Calculated properties

C4Cl3CoO4Pb (space group R3) / rVV10 (remark: without LO-TO splitting) / maximum zone-center phonon frequency (no LO-TO splitting): 2081 cm^-1
Cd2ZnSe2Te (space group I-4m2) / r²SCAN (remark: without LO-TO splitting) / maximum zone-center phonon frequency (no LO-TO splitting): 190 cm^-1
CoAg2 (space group I4/mmm) / MACE-MPA-0 (machine-learned potential) (remark: without LO-TO splitting) / maximum zone-center phonon frequency (no LO-TO splitting): 176 cm^-1
Ti3Fe2Ag (space group P4/mmm) / PET-OMat-S (machine-learned potential) (remark: without LO-TO splitting) / maximum zone-center phonon frequency (no LO-TO splitting): 313 cm^-1
TaVB4 (space group Pmma) / MACE-MPA-0 (machine-learned potential) (remark: without LO-TO splitting) / maximum zone-center phonon frequency (no LO-TO splitting): 914 cm^-1
SiNbO4 (space group I-4m2) / SevenNet-l3i5 (machine-learned potential) (remark: without LO-TO splitting) / maximum zone-center phonon frequency (no LO-TO splitting): 752 cm^-1
ordered Cd0.25Zn0.75O (space group P-4m2) / PBEsol (remark: without LO-TO splitting) / maximum zone-center phonon frequency (no LO-TO splitting): 523 cm^-1
Pt4SiGe3 (space group Pmm2) / PET-MAD-S 1.6 (machine-learned potential) (remark: without LO-TO splitting) / maximum zone-center phonon frequency (no LO-TO splitting): 372 cm^-1
Cu3GaTe4 (space group I-42m) / PET-OMat-S (machine-learned potential) (remark: without LO-TO splitting) / maximum zone-center phonon frequency (no LO-TO splitting): 184 cm^-1
FeMn3Pd3 (space group Cm) / PET-OMat-S (machine-learned potential) (remark: not the ground state; without LO-TO splitting) / maximum zone-center phonon frequency (no LO-TO splitting): 248 cm^-1
YAuSi (space group P63/mmc) / PET-OMat-S (machine-learned potential) (remark: without LO-TO splitting) / maximum zone-center phonon frequency (no LO-TO splitting): 307 cm^-1
Fe3Pt4Al (space group Pmmm) / PET-OMat-S (machine-learned potential) (remark: without LO-TO splitting) / maximum zone-center phonon frequency (no LO-TO splitting): 282 cm^-1
SrTe3 (space group P-421m) / PBEsol (remark: without LO-TO splitting) / maximum zone-center phonon frequency (no LO-TO splitting): 156 cm^-1
RuPt (space group P4/mmm) / r²SCAN (remark: without LO-TO splitting) / maximum zone-center phonon frequency (no LO-TO splitting): 205 cm^-1
MgIrRuFeC (space group Pmmm) / HSE06 (remark: not the ground state; without LO-TO splitting) / maximum zone-center phonon frequency (no LO-TO splitting): 616 cm^-1
RuPt4NiGe4 (space group Amm2) / PET-OMat-S (machine-learned potential) (remark: without LO-TO splitting) / maximum zone-center phonon frequency (no LO-TO splitting): 246 cm^-1
ordered Hf2Pt2In0.5Ga0.5Sb (space group I-4) / PET-OMat-S (machine-learned potential) (remark: without LO-TO splitting) / maximum zone-center phonon frequency (no LO-TO splitting): 190 cm^-1
HfAl2F8 (space group C2/m) / PBEsol (remark: without LO-TO splitting) / maximum zone-center phonon frequency (no LO-TO splitting): 617 cm^-1
C5H8NO3PS (space group P21/c), 4.5 GPa / HSE06+D3(BJ) (remark: without LO-TO splitting) / maximum zone-center phonon frequency (no LO-TO splitting): 3275 cm^-1
ordered Ta0.5Nb1.5CoSi2 (space group Cm) / PET-OMat-S (machine-learned potential) (remark: without LO-TO splitting) / maximum zone-center phonon frequency (no LO-TO splitting): 484 cm^-1
C16H10CdN4O2 (space group P-1) / rVV10 (remark: without LO-TO splitting) / maximum zone-center phonon frequency (no LO-TO splitting): 3121 cm^-1
MnCu5 (space group Cmmm) / PET-OMat-S (machine-learned potential) (remark: without LO-TO splitting) / maximum zone-center phonon frequency (no LO-TO splitting): 247 cm^-1
HfCr2AlC2 (space group P63/mmc) / PET-OMat-S (machine-learned potential) (remark: without LO-TO splitting) / maximum zone-center phonon frequency (no LO-TO splitting): 626 cm^-1
CdCoO2 (space group P4/nmm) / SOGGA (remark: not the ground state; without LO-TO splitting) / maximum zone-center phonon frequency (no LO-TO splitting): 527 cm^-1